Simulation summary

With transition-state theory on RPBE//r2SCAN+rVV10, we obtain for the etch step F2(g) → F (on the site's own Si and its neighbour Si) + F (on the site's own Si), with the surface's Si-Si parted (the first reaction of F2 near the Si-Si back bond of (*Si)(*SiF)SiF2; once the site has reacted with 1 F2) on Si(110) with a single fluorine atom chemisorbed on each first-layer silicon atom (1.25 nm² slab model) (remark: r2SCAN+rVV10 missed its lab check on barriers; another bond may react more easily) a log₁₀ of the barrier-crossing rate (s⁻¹ per free site) from the gas phase at 25 °C and 1 Torr of -0.2, a log₁₀ of the barrier-crossing rate (s⁻¹ per free site) from the gas phase at 250 °C and 1 Torr of 1.4 and a log₁₀ of the barrier-crossing rate (s⁻¹ per free site) from the gas phase at 600 °C and 1 Torr of 2.4.

Calculations on the decomposition of surface-bound CH3C(O)O to surface-bound CH2C(O)O and hydrogen adatom on Rh(100) with optB88-vdW//rev-vdW-DF2 (remark: the same calculation in rev-vdW-DF2 missed its lab check) yield a transition-state energy relative to the adsorbed reactant of 0.71 eV.

Calculations on the Ge–Be complex (GeAl–BeAl) in wurtzite aluminium nitride (P6_3mc, #186) (charge +1, C1 symmetry, local vibrational mode: the only one, in a phonon gap) with RPBE at r2SCAN's lattice (remark: its lab check passed, but had no case like this) yield a harmonic frequency of 597 cm^-1.

Calculations on C-substituted o-Hf0.5Zr0.5O2 (Pca2₁, polar) with C on 3.12% of anion sites and compensating vacancies on 3.12% of O sites (unstressed, disorder represented by a single Hf16Zr16C2O60 quasirandom cell) with DFT-r2SCAN (remark: not checked against measurements) yield an average ion-clamped dielectric constant ε∞ of 5.12.

Calculations on the Si–Si complex (SiHf–SiHf) in ordered Hf0.5Zr0.5O2 (Pc, #7) (polar orthorhombic phase, Hf and Zr in alternate (001) planes, charge +1, spin 1/2, about C1 symmetry, nucleus: Zr with 7 O at 2.09 to 2.29 Å, 3.7 Å from the atom with the most spin) with DFT-HSE06 (remark: a lower, rearranged state exists; the isotropic part is numerically unsure by about 3 MHz; the isotropic part lacks core polarization) yield a ⁹¹Zr principal hyperfine coupling constant of smallest magnitude of 1.85 MHz, a ⁹¹Zr principal hyperfine coupling constant of intermediate magnitude of 2.70 MHz and a ⁹¹Zr principal hyperfine coupling constant of largest magnitude of 2.93 MHz.

With DFT-PBEsol, we obtain for the band of the O-H stretch of weakly hydrogen-bonded OH bonded to Si (the lower in wavenumber of 2 such; one mode per cell) at the reacting site before the step O-H* + Ru(EtCp)(dmpd) → O-Ru(EtCp)* + Hdmpd (dmpd = 2,4-dimethylpentadienyl) on SiO2(101) (α-cristobalite, 4.9 single silanols/nm²) (A_cell = 1.6 nm²) (remark: not checked against measurements) an integrated IR absorption intensity per cell, polarised along the surface normal of 15 km/mol.

Calculations on Ca on Al's site next to Cl on O's site in alpha-Al2O3 (R-3c) (charge 0) with DFT-r2SCAN yield a net Bader charge of one oxygen atom located 5.1 Å from the centre of the defect of -1.66 e.

With optB86b-vdW on r2SCAN geometries, we obtain for an Au-for-Os substitution (AuOs) in OsAl (Pm-3m, #221) (element-rich limits at μi = μi(pure element) or where a vacancy formation energy reaches zero, other compounds neglected) (remark: not checked against measurements) an Au impurity formation energy in the Os-rich limit, referenced to bulk Au of -0.26 eV and an Au impurity formation energy in the Al-rich limit, referenced to bulk Au of -1.00 eV.

Calculations on diffusion of B-site La via B vacancies in zincblende boron nitride (path: the lowest for long-range travel, charge -3) with DFT-PBEsol (remark: not checked against measurements) yield a migration energy ΔEm of 4.71 eV, a volume of migration, defined as +∂Em/∂p of 0.3 Å^3, a biaxial strain sensitivity of the activation energy for migration, (001) plane, tension positive, signed minimum over orientations of -134 meV/%, a strain derivative of the migration barrier for biaxial strain in the (001) plane (tensile positive), maximum over orientations of 191 meV/%, a min. dE_m/dε over orientations (uniaxial stress ∥ [110], tensile ε > 0) of -154 meV/% and an upper limit over orientations of the slope of hopping barrier versus tensile strain, uniaxial loading along [110] of 179 meV/%.

With DFT-HSE06, we obtain for near-interfacial V_O defect with one H atom added, a-La2O3 on a-SiO2 (0.3 Å deep in a-SiO2, measured from interface 1) (remark: one site in one model; a metastable level; this method missed its lab check) a +1/0 CTL referenced to the VBM of amorphous La2O3 of 4.45 eV.

With DFT-r2SCAN, we obtain for a Ga atom (bonded to 5 O; 2.40 Å from the defect) at interstitial H (charge -1; as a hydroxyl; nearest metals Ga at 2.4 Å, In at 2.5 Å, In at 2.7 Å, In at 2.9 Å and In at 3.0 Å) in a-InGaO (In:Ga = 2:1) (remark: not checked against measurements; a learned potential made the glass; the structure isn't a minimum in HSE06; it may ionize in a larger cell; metals trap two of the electrons, and in HSE06 such forms are almost never as stable as charge +1; without the cell's charged background, about 0.2 eV higher per unit of positive charge; with the core hole its sign may differ) a Ga 1s XPS binding energy shift (initial-state approximation) referenced to the mean of all Ga sites in the defect-free film of 0.12 eV and a ΔEB(Ga 1s, initial state) with respect to the same site in the defect-free cell of 0.24 eV.

With PBE0-D3(BJ)/SMD//B3LYP-D4 with no outer waters and a literature proton hydration energy, we obtain for the aqueous deprotonation reaction [Sn(C2H4NO2)(H2O)2]⁺ → [Sn(C2H4NO2)(OH)(H2O)] + H⁺ (ligand, in any protonation state: glycinate) (remark: the same calculation in ωB97M-V/SMD missed its lab check; the method's mean absolute error on like measurements is 4.1 log units) an acid ionization constant (pK_a) at 25 °C of 3.6.

With LAK on r2SCAN geometries, we obtain for a Ga atom (neighbours O at 1.80, 1.80, 1.81 and 1.97 Å; nearest metal In at 3.00 Å; 2.84 Å from the defect) at an O vacancy (charge +2; the missing O was bonded to 1 In and 2 Ga; nearest metals Ga at 2.0 Å, In at 2.6 Å, Zn at 2.8 Å, Ga at 2.8 Å and Ga at 3.2 Å) in amorphous InGaZnO4 of low density (5.24 g/cm³) (remark: such values missed their lab check; a learned potential made the glass; includes a lasting rearrangement of the glass) a ⁷¹Ga quadrupolar coupling constant C_Q of 31.0 MHz and an EFG asymmetry parameter η of 0.18.

With RPBE//rev-vdW-DF2, we obtain for the Langmuir–Hinshelwood step Al(N(CH3)2)2* + NiCl2* → Al(N(CH3)2)2Cl* + NiCl* on the Al-terminated Ni2Al3(10-11) slab a reaction barrier referenced to the separately adsorbed reactants of 0.73 eV.

With DFT-r2SCAN, we obtain for an O atom (bonded to 1 In and 2 Ga; 3.49 Å from the defect) at an O vacancy holding one H (charge -1; as H on metal; the missing O was bonded to 1 In, 1 Ga and 1 Zn; nearest metals Ga at 1.5 Å, In at 1.9 Å, Zn at 2.4 Å, Ga at 3.4 Å and Ga at 3.6 Å) in amorphous oxide with a metal composition of In:Ga:Zn = 2:1:1 (remark: not checked against measurements; a learned potential made the glass; it may ionize in a larger cell; metals trap two of the electrons, and in HSE06 such forms are almost never as stable as charge +1; without the cell's charged background, about 0.2 eV higher per unit of positive charge; with the core hole its sign may differ) an O 1s XPS binding energy shift (initial-state approximation) referenced to the mean of all O sites in the defect-free film of 0.44 eV and a ΔEB(O 1s, initial state) with respect to the same site in the defect-free cell of 0.03 eV.

Calculations on the intermediate in the aqueous cleavage of the Si-H bond of SiF3-H by HF with H3O⁺ (3 further explicit waters, etchant at 1 mol/L, its parts already together, associative path; at this point: adduct) with B3LYP-D4/C-PCM yield a length of the Si–H bond to the leaving group of 1.479 Å, a length of the new Si-O bond of 1.991 Å and an angle of the new bond relative to the bond to the leaving group of 87 deg.

With DFT-HSE06, we obtain for a Ce-for-W substitution (CeW) in tungstia (P2_1/c, #14) (remark: a further charge may be stable; not checked against measurements) a most positive stable charge of 2 e and a minimum stable charge state of -2 e.

With DFT-r2SCAN, we obtain for N on O's site next to Ta on Hf's site in HfO2 (Pca21) (charge 0, at a 4-fold site of O, C1 symmetry, atom: the defect's N, with 1 Ta, 3 Hf and 4 O as neighbours) a largest eigenvalue of the on-site force-constant matrix (all other atoms held fixed) of 26.3 eV/Å², a self-force constant along the middle principal axis with the rest of the lattice frozen of 20.2 eV/Å² and a smallest eigenvalue of the on-site force-constant matrix with all other atoms held fixed of 14.5 eV/Å².

With r2SCAN ΔSCF on r2SCAN+rVV10 geometries, we obtain for an F atom (in F5Mo; bonded to Mo, and to Zn of the surface; F-Mo 1.98 Å, F-surface Zn 2.13 Å) of reacted MoF6 (split into F5MoO (with O from the slab, on Zn) and F (on Zn)) on fluorinated wurtzite-phase ZnO(10-10) carrying 11.9 F/nm² (coverage 0.75 × 10¹⁴ cm⁻²) (remark: not checked against measurements; the surface is metastable, as it has a lower form; other products may be lower) a chemical shift ΔEb of the fluorine 1s binding energy relative to fluorine bonded to molybdenum in MoF6 vapour of -1.21 eV, a F 1s BE shift, initial-state part (reference: F bonded to Mo in gas-phase MoF6) of -0.23 eV and a final-state component ΔE_final of the F 1s shift from F bonded to Mo in MoF6 gas of -0.98 eV.

Calculations on N2H4 on Cp-precovered Ir(211) (1.6 Cp/nm²) (lateral cell area: 1.82 nm²) with rev-vdW-DF2 yield an adsorbate net charge from Bader charge analysis of 0.25 e, a change in surface work function after adsorption of -0.64 eV and a maximum harmonic vibrational wavenumber of the adsorbate of 3401 cm^-1.

With PBE0-D3(BJ)//ωB97X-D3(BJ), we obtain for Nb(N(CH3)2)5 + H2O2 → Nb(N(CH3)2)4(OOH) + HN(CH3)2 (gas phase) (remark: the same calculation in ωB97M-V missed its lab check on activation energies; part of the path wasn't followed, so the barrier may be higher) an enthalpy of the singlet transition state relative to the separated reactants at 298 K of -30.9 kJ/mol.

With DFT-PBEsol, we obtain for randomly placed Ga atoms on Ru sites in Ru (P63/mmc) (3.1 per 100 lattice sites) a typical Ga–Ga NN distance of 3.72 Å, a typical dNN(Ga→Ru) of 2.65 Å and a typical Ru–Ru NN distance of 2.61 Å.

Calculations on aqueous-phase scission of the silicon–nitrogen bond in SiF3-NHSi(CH3)3 (a molecular model for SiCN) by the HF2⁻ ion (associative pathway, 3 additional explicit waters, etchant concentration 1 mol/L) with LC-ωPBE-D3(BJ)/SMD//B3LYP-D4 (remark: this method missed its lab check; ωB97M-V's Si-N barriers are far below those from measured etch rates) yield a Gibbs energy of activation at 25 °C taken as the largest increase from the reactants or any preceding minimum of 38.6 kJ/mol and a log10(k_Eyring/s⁻¹) per bond at 25 °C with 1 mol/L etchant of 6.0.

With PBEsol ΔSCF on r2SCAN geometries, we obtain for a Ti atom (bonded to 1 O at 1.92 Å and 4 N at 2.00 to 2.29 Å; bonded to the added N; in the electrode's outer plane that the polarization points away from) at interstitial N (1.4 Å outside the electrode's outer plane that the polarization points away from) in a stack of orthorhombic Hf0.5Zr0.5O2 between TiN(111) electrodes with 5.6 more O per nm² (remark: atoms' shifts narrowly missed their lab check; one small model of the interface; the oxide has a head-to-head domain wall; includes a wider rearrangement of the stack; atoms move off their sites) a defect-induced shift in the Ti 2p binding energy of the same atom of -0.18 eV, an initial-state term of ΔEB(Ti 2p) relative to the same atom in the defect-free model of -0.37 eV and a final-state component of the Ti 2p CLS vs. the same atom in the defect-free cell of 0.19 eV.